Simulation summary

Compound	Space group	System	Functional	Electronic density of states near the Fermi level (within about 0.2 eV) [states/eV per atom]
CsCl-type iron monosilicide	-	(110) slab, 17.4 Å thick film	WC	0.310
Ti₂Mo₂N₃	I4/mmm, No. 139	(100) slab, 10.5 Å thick film	DFT-r2SCAN	0.498